HSE06 with spin–orbit coupling gives Al2Ba3P4 (space group Pnma, No. 62) a Seebeck coefficient S (undoped, DOS scattering, 900 K) of -268 uV/K.
r2SCAN with spin–orbit coupling predicts that HfS2 (space group P63/mmc, No. 194) (remark: The undoped crystal's own electrons and holes change the coefficient by 10 μV/K or more up to 10¹⁸ per cm³ at 900 K, and the second set's often at heavier doping and lower temperature too. Those values hang on the gap, and on giving electrons and holes the same relaxation time. r2SCAN usually makes a gap too narrow. HSE06 gives these bands a gap of 1.82 eV) has a Seebeck coefficient S (undoped, DOS scattering, 600 K) of -558 uV/K.
r2SCAN with spin–orbit coupling predicts that InBiS2 (space group R-3m, No. 166) (remark: The undoped crystal's own electrons and holes change the coefficient by 10 μV/K or more up to 10²¹ per cm³ at 300 K, up to 10²¹ at 600 K and up to 10²¹ at 900 K, and the second set's often at heavier doping and lower temperature too. Those values, of which some even have their sign reversed, hang on the overlap, and on giving electrons and holes the same relaxation time. r2SCAN can close a real gap. HSE06 gives these bands no gap) has a Seebeck coefficient S (undoped, DOS scattering, 600 K) of 1 uV/K.
r2SCAN with spin–orbit coupling gives γ′-GaSe a Seebeck coefficient S (undoped, DOS scattering, 600 K) of -880 uV/K.
HSE06 with spin–orbit coupling predicts that ScAgSrSe3 (space group P21/m, No. 11) has a Seebeck coefficient S (undoped, DOS scattering, 600 K) of -393 uV/K.
r2SCAN with spin–orbit coupling gives Ge3As2Te6 (space group R3m) (remark: The undoped crystal's own electrons and holes change the coefficient by 10 μV/K or more up to 10²⁰ per cm³ at 300 K, up to 10²⁰ at 600 K and up to 10²⁰ at 900 K, and the second set's often at heavier doping and lower temperature too. Those values hang on the overlap, and on giving electrons and holes the same relaxation time. r2SCAN can close a real gap. HSE06 gives these bands no gap) a Seebeck coefficient S (undoped, DOS scattering, 300 K) of 19 uV/K.
HSE06 with spin–orbit coupling predicts that Zn3HgO4 (space group Pmn21, No. 31) has a Seebeck coefficient S (undoped, DOS scattering, 600 K) of -1014 uV/K and a Seebeck coefficient S (undoped, DOS scattering, 900 K) of -667 uV/K.
HSE06 with spin–orbit coupling predicts that NiNbTe5 (space group Cmcm, No. 63) has a Seebeck coefficient S (undoped, DOS scattering, 300 K) of 0 uV/K, a Seebeck coefficient S (undoped, DOS scattering, 600 K) of 5 uV/K and a Seebeck coefficient S (undoped, DOS scattering, 900 K) of 4 uV/K.
r2SCAN with spin–orbit coupling predicts that P2TeSe6 (space group R3, No. 146) (remark: The undoped crystal's own electrons and holes change the coefficient by 10 μV/K or more up to 10¹⁸ per cm³ at 900 K, and the second set's often at heavier doping and lower temperature too. Those values hang on the gap, and on giving electrons and holes the same relaxation time. r2SCAN usually makes a gap too narrow. HSE06 gives these bands a gap of 1.58 eV) has a Seebeck coefficient S (undoped, DOS scattering, 600 K) of 88 uV/K.
HSE06 with spin–orbit coupling predicts that Sb2Te2S (space group R-3m, No. 166) has a Seebeck coefficient S (undoped, DOS scattering, 300 K) of -93 uV/K.
r2SCAN with spin–orbit coupling gives C6H4BrCu2N5 (space group Cc, No. 9) (remark: The undoped crystal's own electrons and holes change the coefficient by 10 μV/K or more up to 10¹⁸ per cm³ at 900 K, and the second set's often at heavier doping and lower temperature too. Those values hang on the gap, and on giving electrons and holes the same relaxation time. r2SCAN usually makes a gap too narrow) a Seebeck coefficient S (undoped, DOS scattering, 600 K) of 207 uV/K and a Seebeck coefficient S (undoped, DOS scattering, 900 K) of 29 uV/K.
r2SCAN with spin–orbit coupling predicts that PtNa2O3 (space group Fddd, No. 70) has a Seebeck coefficient S (undoped, DOS scattering, 900 K) of -894 uV/K.